Computed values

PBE0-D3(BJ)//ωB97X-D3(BJ) gives the gas-phase dissociative electron attachment e⁻ + SiF3(acac) → SiF3⁻ + acac (acac: acetylacetonato) (remark: not checked against measurements) a thermochemical threshold at 0 K of 2.32 eV. PBE0-D3(BJ)//ωB97X-D3(BJ) predicts that the gas-phase dissociative ionization e⁻ + SnI2 → SnI⁺ + I + 2 e⁻ (remark: not checked against measurements) has a thermochemical threshold at 0 K of 9.71 eV. B2GP-PLYP-D3(BJ)//ωB97X-D3(BJ) predicts that the SbCl2⁻ + I dissociation channel of electron attachment to an isolated SbCl2I molecule (remark: not checked against measurements; a ground state's spin is unsure) has a thermochemical threshold at 0 K of 0.35 eV. PBE0-D3(BJ)//ωB97X-D3(BJ) predicts that the gas-phase ion-pair formation e⁻ + InMe3(OMe2) → InMe2(OMe2)⁺ + CH3⁻ + e⁻ (remark: not checked against measurements) has a thermochemical threshold at 0 K of 7.80 eV. ωB97M-V//ωB97X-D3(BJ) gives the SH⁺ + AlCl2 + 2e⁻ fragmentation channel of gas-phase AlCl2(SH) under electron impact (remark: not checked against measurements) a thermochemical threshold at 0 K of 14.43 eV. PBE0-D3(BJ)//ωB97X-D3(BJ) predicts that the dissociation of an isolated WO2H2 molecule into WO2H and H⁻ upon capture of a free electron (remark: not checked against measurements) has a thermochemical threshold at 0 K of 2.76 eV. ωB97M-V//ωB97X-D3(BJ) gives dissociative electron capture by gaseous HfCl2(NH2)2 to form the HfCl2(NH2)⁻ anion and neutral NH2 (remark: not checked against measurements) a thermochemical threshold at 0 K of 3.69 eV. B2GP-PLYP-D3(BJ)//ωB97X-D3(BJ) gives the Cl⁻ + SnCl3(OH2)⁺ ion-pair channel of gas-phase SnCl4(OH2) under electron impact (remark: not checked against measurements) a thermochemical threshold at 0 K of 7.26 eV. ωB97M-V//ωB97X-D3(BJ) gives the gas-phase dissociative electron attachment e⁻ + Zr(NMe2)3 → Zr(NMe2)2 + NMe2⁻ (remark: not checked against measurements; a ground state's spin is unsure; spin-contaminated) a thermochemical threshold at 0 K of 3.38 eV. PBE0-D3(BJ)//ωB97X-D3(BJ) predicts that the gas-phase dissociative ionization e⁻ + Ti(SH)2 → Ti(SH)⁺ + SH + 2 e⁻ (remark: not checked against measurements) has a thermochemical threshold at 0 K of 10.40 eV. PBE0-D3(BJ)//ωB97X-D3(BJ) gives the gas-phase dissociative ionization e⁻ + GeCl3(StBu) → GeCl2(StBu) + Cl⁺ + 2 e⁻ (remark: not checked against measurements) a thermochemical threshold at 0 K of 16.68 eV. PBE0-D3(BJ)//ωB97X-D3(BJ) predicts that the gas-phase dissociative ionization e⁻ + InCl2(OMe) → InCl(OMe)⁺ + Cl + 2 e⁻ (remark: not checked against measurements) has a thermochemical threshold at 0 K of 11.42 eV. r2SCAN-D4//ωB97X-D3(BJ) predicts that dissociative electron capture by gaseous W(CO)(N2) to form the W(N2)⁻ anion and neutral CO (remark: not checked against measurements; a ground state's spin is unsure) has a thermochemical threshold at 0 K of 0.80 eV. CCSD(T)//ωB97X-D3(BJ) gives electron-impact ion-pair formation from gas-phase Si(SiH3)Cl yielding SiCl⁺ and SiH3⁻ (remark: not checked against measurements) a thermochemical threshold at 0 K of 8.34 eV. ωB97M-V//ωB97X-D3(BJ) predicts that the gas-phase dissociative electron attachment e⁻ + MgCl(NH2) → MgCl + NH2⁻ (remark: not checked against measurements) has a thermochemical threshold at 0 K of 2.94 eV. PBE0-D3(BJ)//ωB97X-D3(BJ) gives the gas-phase dissociative ionization e⁻ + MoCpMe → MoCp + CH3⁺ + 2 e⁻ (remark: not checked against measurements) a thermochemical threshold at 0 K of 12.97 eV. B2GP-PLYP-D3(BJ)//ωB97X-D3(BJ) gives the Cl⁻ + Si(SiH3)⁺ ion-pair channel of gas-phase Si(SiH3)Cl under electron impact (remark: not checked against measurements) a thermochemical threshold at 0 K of 8.35 eV. CCSD(T)//ωB97X-D3(BJ) predicts that the gas-phase dissociative electron attachment e⁻ + Al(acac) → Al + acac⁻ (acac: acetylacetonato) (remark: not checked against measurements) has a thermochemical threshold at 0 K of 2.41 eV. B2GP-PLYP-D3(BJ)//ωB97X-D3(BJ) predicts that the gas-phase dissociative ionization e⁻ + Co(CO)(NO)(NCMe) → Co(NO)(NCMe)⁺ (rearranged) + CO + 2 e⁻ (NCMe: acetonitrile) (remark: not checked against measurements; a ground state's spin is unsure) has a thermochemical threshold at 0 K of 7.84 eV. B2GP-PLYP-D3(BJ)//ωB97X-D3(BJ) predicts that the gas-phase ion-pair formation e⁻ + AlEt → Al⁺ + C2H5⁻ + e⁻ (remark: not checked against measurements) has a thermochemical threshold at 0 K of 8.92 eV. PBE0-D3(BJ)//ωB97X-D3(BJ) predicts that the gas-phase ion-pair formation e⁻ + AlCl(NEtMe) → Al(NEtMe)⁺ + Cl⁻ + e⁻ (remark: not checked against measurements) has a thermochemical threshold at 0 K of 7.51 eV. ωB97M-V//ωB97X-D3(BJ) predicts that the gas-phase dissociative ionization e⁻ + TiEtCl → TiEt⁺ (rearranged) + Cl + 2 e⁻ (remark: not checked against measurements) has a thermochemical threshold at 0 K of 10.92 eV. ωB97M-V//ωB97X-D3(BJ) gives the gas-phase dissociative electron attachment e⁻ + Mo(MeCp)2 → Mo(MeCp) + MeCp⁻ (remark: not checked against measurements) a thermochemical threshold at 0 K of 3.90 eV. ωB97M-V//ωB97X-D3(BJ) gives SiH3⁻ formation from TeH(SiH3) by gas-phase DEA with loss of neutral TeH (remark: not checked against measurements) a thermochemical threshold at 0 K of 1.18 eV.